Computed values

FePaC2 (P4/nmm, #129) was studied in r2SCAN, where its net magnetic moment μ equals 0.00 μ_B/atom.